First-principles data

[HSE06] 4H-SiC, vanadium incorporated on the C sublattice, site 2a, first coordination shell 4 × Si, average site–Si distance 1.89 Å (remark: this method missed its lab check on levels): emission linewidth at 300 K for hole capture by the 0 charge state = 0.39 eV
[HSE06 on r2SCAN geometries] amorphous oxide with a metal composition of In:Ga:Zn = 1:2:1, O atom (bonded to 2 In and 1 Ga; 3.70 Å from the defect) at interstitial H (charge -1; as H on metal; nearest metals Zn at 1.6 Å, Ga at 1.8 Å, Ga at 2.6 Å, Ga at 3.2 Å and In at 3.2 Å) (remark: such values missed their lab check; a learned potential made the glass; usually not the lowest form at this charge; includes a lasting rearrangement of the glass): oxygen-17 quadrupolar coupling C_Q = 5.42 MHz
[r2SCAN on r2SCAN+rVV10 geometries] uncovered (111) face of platinum, Cl atom (bonded to Mo, and to Pt of the surface; Cl-Mo 2.37 Å, Cl-surface Pt 2.53 Å) of intact adsorbed MoO2Cl2, adsorption density 0.94 nm⁻² (remark: partly dissociated, with a bond stretched by over 18%): ground-state Bader charge of Cl = -0.43 e, final-state Bader charge of Cl, including the core-hole charge = 0.03 e, Bader electrons gained by the adsorbate upon core-hole creation (overestimates the charge transfer) = 0.68
[detailed balance with unit sticking on rev-vdW-DF2] MoO2Br adsorbed on Mo/Si-terminated tetragonal MoSi2(110) (remark: this method missed its lab check on binding energies): log10 k_des (s⁻¹) at 200 °C = -30.0, log10 k_des (s⁻¹) at 300 °C = -21.6, log10 k_des (s⁻¹) at 400 °C = -15.7
[r²SCAN] Cu2Al3 in P-3m1, free-standing 1.22 nm diameter [0001] nanowire, 40 atoms per repeat, as Al24Cu16, 300 K, current along the wire (remark: not checked against measurements): ballistic electrical conductance for a chemical potential shift of -0.2 eV = 6.78 G₀, ballistic electrical conductance for a chemical potential shift of -0.1 eV = 6.42 G₀, ballistic electrical conductance for a chemical potential shift of +0.1 eV = 3.89 G₀, ballistic electrical conductance for a chemical potential shift of +0.2 eV = 6.30 G₀
[TASK on r2SCAN+rVV10 geometries] heavily Cd-doped γ-InSe (R3m), [Cd] = 5.3×10²⁰ cm⁻³ (3.12% of In sites), bulk, neutral dopants in a periodic supercell, site with 3 Se and 1 In neighbors below the layer midplane (along z), pristine r2SCAN+rVV10 lattice constants, 3m site symmetry, SOC neglected (remark: not checked against measurements; another form is close in energy, and other methods may prefer it): number of valence-band holes per acceptor = 1
[r²SCAN] amorphous In-Zn oxide (In:Zn = 1:5), O atom (bonded to 1 In and 3 Zn; 3.80 Å from the defect) at an O vacancy (charge 0; the missing O was bonded to 2 In and 2 Zn; nearest metals In at 1.7 Å, Zn at 1.9 Å, Zn at 2.1 Å, In at 2.9 Å and Zn at 3.2 Å) (remark: not checked against measurements; a learned potential made the glass; it may ionize in a larger cell; with the core hole its sign may differ): initial-state ΔBE(O 1s) vs. the O mean in the defect-free film = -0.08 eV, initial-state ΔBE(O 1s) vs. the same atom without the defect = -0.17 eV
[PW6B95-D3(BJ)//ωB97X-D3(BJ)] gas-phase silylation Ru(acac)2(CO)2 + SiH2Cl2 → Ru(SiHCl2)(acac)(CO)2 + Hacac, Hacac: acetylacetone (enol), acac: acetylacetonate (remark: not checked against measurements; part of the path wasn't followed, so the barrier may be higher): 298 K activation enthalpy for the singlet channel measured from the separated-reactant asymptote = 82.9 kJ/mol
[LAK on r2SCAN geometries] amorphous oxide with a metal composition of In:Ga:Zn = 1:1:2, O atom (bonded to 2 Ga and 1 Zn; 2.93 Å from the defect) at an O vacancy holding one H (charge +1; as H on metal; the missing O was bonded to 1 In, 1 Ga and 2 Zn; nearest metals Ga at 1.8 Å, Zn at 2.2 Å, In at 2.5 Å, Zn at 2.9 Å and Ga at 3.2 Å) (remark: such values missed their lab check; a learned potential made the glass): oxygen-17 quadrupolar coupling C_Q = 4.82 MHz
[r2SCAN ΔSCF] HfZrO4 in Pc, Ga on Hf's site next to W on Hf's site, polar orthorhombic phase, Hf and Zr in alternate (001) planes, charge +1, atom: O with 1 Ga at 2.07 Å, 1 W at 2.18 Å and 2 Zr at 2.18 to 2.39 Å, 2.1 Å from the defect (remark: such values missed their lab check): O 1s binding energy shift with respect to the corresponding site in the pristine bulk = 0.05 eV, ΔEB(O 1s) relative to the perfect-crystal O site average = 0.26 eV, O 1s initial-state CLS vs. the equivalent site in defect-free bulk = 0.37 eV, core-hole screening component of the oxygen 1s XPS chemical shift vs. the same crystallographic site in the defect-free crystal = -0.32 eV
[harmonic transition-state theory on r2SCAN+rVV10//rev-vdW-DF2] the reaction SiH2I2* → SiH2I* + I* on Si-terminated NbSi2(10-12) precovered with 16.3 F per nm², 1.53 nm² cell (remark: the same calculation in rev-vdW-DF2 missed its lab check on clean surfaces' barriers; the surface itself rearranges; the layer rearranges into a higher form than its reference, and a lower one may exist; an adsorbed state may be short-lived; the layer has a lower arrangement that the search missed; may include a further rebuilding of the surface; only an estimate, as no saddle converged): log10(k_rev/s⁻¹) at 300 °C, per site at unit coverages = 2.3
[r²SCAN] additional C atom in a-Ir₄₅Ta₅₅, arithmetic mean over the sampled cells, lowest-energy position (remark: a learned potential made the glass): minimum C–host separation = 2.12 Å, number of nearest neighbours of C = 6
[HSE06] substitutional N on the O site near the interface of SiO₂ on the polar faces of GaN, 1.2 Å from the N-face GaN (0001̄) interface (interface 2) into the amorphous SiO₂, bonded to 2 Si (remark: one site in one model; includes a wider rearrangement of the stack; not converged with the cell's size; this method missed its lab check): ε_vert(+2→+1) − E_VBM(GaN) = 1.56 eV, E_relax after vertical transition (+2 → +1) = 1.09 eV, ε_vert(+1→+2) − E_VBM(GaN) = -0.20 eV, E_relax after vertical transition (+1 → +2) = 0.67 eV, mass-weighted structural difference between the equilibrium geometries in charge states +2 and +1 = 2.1 amu^½ Å
[HSE06] trigonal LiNbO₃, vanadium incorporated on the Li sublattice, using elemental reference phases for the atomic chemical potentials (remark: a hybrid suits this metal reservoir poorly; not checked against measurements): formation energy in the -1 charge state with the Fermi level at the valence band maximum = 5.50 eV, formation energy in the -2 charge state with the Fermi level at the valence band maximum = 10.29 eV
[r²SCAN] amorphous oxide with a metal composition of In:Ga:Zn = 1:1:4, metal atom (of those within 4 Å) whose 1s level changes most at an O vacancy (charge +2) (remark: such values missed their lab check; a learned potential made the glass; some sites include a lasting rearrangement of the glass): average absolute value of e²qQ/h (C_Q) for ⁶⁷Zn at 17 such sites occupied by zinc = 46.2 MHz, 17-site minimum of the magnitude of C_Q = eQV_zz/h for Zn-67 where the atom in question is Zn = 19.0 MHz, 17-site maximum of the magnitude of C_Q = eQV_zz/h for Zn-67 where the atom in question is Zn = 55.3 MHz, ⁶⁷Zn C_Q magnitude std. dev. (1σ, 17 Zn sites) = 10.5 MHz, magnitude of the ⁶⁷Zn quadrupole coupling constant C_Q (e²qQ/h), mean of 13 sites bonded to 3 O = 50.6 MHz
[r2SCAN+rVV10] α-cristobalite SiO₂(101) surface with 4.9 single silanol groups per nm², band of the scissor of CH2 bonded to C and O (2 modes per cell) at the reacting site after the step O-HfCl3* + glycol → O-HfCl2(OCH2CH2OH)* + HCl (earlier: HfCl4 binds at O-H and loses Cl as HCl), 1.6 nm² surface cell (remark: such values missed their lab check in r2SCAN+rVV10; the product may have lower forms): mean harmonic wavenumber weighted by IR intensity = 1487 cm^-1
[rev-vdW-DF2] CH₃OH* → CH₂OH* + H* on Ru(0001) precovered with 2.0 CH₂CHCHCH₂/nm², supercell area of 1.02 nm²: C-H separation at the saddle point for the dissociating bond = 1.47 Å, imaginary frequency of the transition state (magnitude, rigid slab) = 979 cm^-1, net adsorbate charge at the transition state from Bader analysis = -0.19 e, E_ZPE(TS) − E_ZPE(IS) = -0.16 eV
[r2SCAN-D4//ωB97X-D3(BJ)] the gas-phase ligand exchange Rh(EtCp)(CO)2 + AlCl3 → RhCl(CO)2 + Al(EtCp)Cl2 (remark: not checked against measurements): 298 K enthalpy of the transition structure for elementary step 2 of 2 on the singlet PES relative to infinitely separated reactants = 2.3 kJ/mol
[rev-vdW-DF2] NH₂/NH-terminated amorphous Si₃N₄ (4.3 NH₂/nm², 4.3 NH/nm²), band of the antisymmetric N-C stretch of CH3 bonded to N (mixed with the rock of CH3 bonded to N; the lower in wavenumber of 2 such; one mode per cell) at the reacting site after the step N-H* + Hf(NMe2)4 → N-Hf(NMe2)3* + HNMe2, 1.2 nm² surface cell (remark: such values missed their lab check in r2SCAN+rVV10; one small patch, and a learned potential made the glass; the product may have lower forms): harmonic vibrational frequency = 1011 cm^-1
[PBEsol + Landauer transport] Mo-doped Σ5 (310)[001] symmetric tilt grain boundary in bcc W, replacing W, 3.15 solute atoms per nm² (remark: the same calculation in r2SCAN missed its lab check on pure metals' clean boundaries; may not be converged): RA_doped − RA_clean = -0.040 fΩ m², specific resistance = 0.987 fΩ m², average reflection probability R = 48.4 %, area-normalised Landauer conductance, G/A = 0.4910 ×10¹⁵ S/m²
[RPBE//rev-vdW-DF2] CHCHCCHC_ads on iridium (100) (remark: the same calculation in rev-vdW-DF2 missed its lab check): formation energy referenced to gas-phase CH₄ and H₂ = 5.93 eV
[ωB97X-D3(BJ)] gas-phase metathesis of RuCl₂(CO)₃ with SiH₃N(CH₃)₂ to form Ru(N(CH₃)₂)Cl(CO)₃ and SiH₃Cl: r(Ru–Cl) of the reacting bond in the first reactant = 2.31 Å, Mayer bond order (MBO) of the reactive Ru–Cl bond in the first reactant = 0.95, Ru partial charge in the first reactant (Hirshfeld scheme) = 0.39 e, Si–N interatomic distance for the bond undergoing reaction in the second reactant = 1.72 Å, BO_Mayer(Si–N) of the reacting bond in reactant 2 = 1.11, Hirshfeld charge on Si in the second reactant = 0.34 e
[RPBE on rescaled rev-vdW-DF2 geometries] Ta in place of one N atom 4.8 Å below the N-terminated ε-TaN(10-11) surface, Ta relaxes off the site (remark: the same calculation in rev-vdW-DF2 missed its lab check on pure metals; metastable, as a structure with a displaced host atom lies over 1 eV lower): substitutional energy of Ta in place of N (Ta from bulk Ta, N to NH₃ gas − 3/2 H₂) = 9.42 eV
[r²SCAN] Os in P6₃/mmc, no. 194, interstitial C diffusion, highest-energy TS for 3D migration, C neighbors: 3 Os: shortest C-Os interatomic distance = 1.86 Å, shortest distance from C to any Os site of the undistorted host lattice = 1.57 Å, carbon hopping distance = 1.65 Å